Mg-doped polar orthorhombic HfO2 (Pca2₁) with Mg on 3.12% of cation sites and charge-compensating vacancies on 1.56% of O sites, (001) film at -1% biaxial strain, one quasi-random Hf31MgO63 cell; r2SCAN+rVV10; mean Born effective charge of Mg: 2.26 e; mean Born effective charge of Hf: 5.17 e; mean Born effective charge of O: -2.58 e